At the GGA-PBEsol level, Zr2VB4 (Immm) ((001) biaxial strain, ε_∥ = +2.4%, ε_⊥ = 0) shows a minimum optical phonon frequency ω_min at the Γ point (imaginary modes negative) of 170.0 cm-1.

At the AM05+SOC level, 1T-VSe2 (P-3m1) (+2% uniaxial strain along [0001]) shows a net magnetization of 0.20 μ_B/atom.

At the r²SCAN level, Ru2PtNi (Cmmm) (+1.6% biaxial strain in the (100) plane) shows an a-axis length of 5.177 Å, a b-axis lattice constant of 7.774 Å, a cell parameter along the c axis of 2.697 Å, a density of 13.95 g/cm3, a mean NN distance of 2.588 Å and a shortest Pt–X distance (X in the first shell) of 2.588 Å.

At the r²SCAN+rVV10 level, Mg3Zn2Cu (Cmmm) shows a volume per atom of 16.4 Å3/atom.

According to HSE06, Nb2Fe3Sn2 (R3m) (lattice fixed to that of Nb2Ru3Sn2) has a computed min. direct gap of 1.231 eV.

According to M06, ordered Mg0.5Zn0.5Se (I-42d) has a computed band gap E_g of 3.74 eV.

According to r²SCAN+rVV10, h-boron nitride (P6_3/mmc) (shear strain of +4.5% between the [1-100] and [0001] directions) has a minimum optical phonon frequency ω_min at the Γ point (imaginary modes negative) of 49.95 cm-1.

According to optB88-vdW, Pt3Te2Se4 (Cm) has a volume per atom of 23.4 Å3/atom.